compound, space group, theory, result
Cu₃Pt₄Zn, I4/mmm, r²SCAN, minimum Pt–Cu interatomic distance 2.63 Å; minimum Pt–Zn interatomic distance 2.64 Å
Ba₃O₆W, Fm3̄m, r²SCAN, minimum W–O interatomic distance 1.92 Å; minimum Ba–O interatomic distance 2.51 Å
Sr2PbSe3, Immm, r²SCAN+rVV10, minimum Pb–Se interatomic distance 3.10 Å; minimum Sr–Se interatomic distance 3.10 Å
Ag₂GePbSe₄, I222, r²SCAN+rVV10, minimum Ge–Se interatomic distance 2.36 Å; minimum Ag–Se interatomic distance 2.60 Å; minimum Pb–Se interatomic distance 3.16 Å